{"compound": "monoclinic hafnium(IV) oxide", "space_group": "P21/c", "system": "W_{Hf}-Sc_{Hf} associate, charge +2, spin 1/2, about C1 symmetry, nucleus: Sc with 7 O at 2.09 to 2.30 Å, part of the defect, 2.18 Å from the atom with the most spin", "method": "DD-PBE0 on HSE06 geometries", "remark": "transition-metal guests' couplings missed their lab check", "isotropic ⁴⁵Sc hyperfine coupling constant A_iso [MHz]": -10.8, "axial anisotropic part b of the scandium-45 hyperfine tensor (A∥ = a + 2b) [MHz]": 0.44}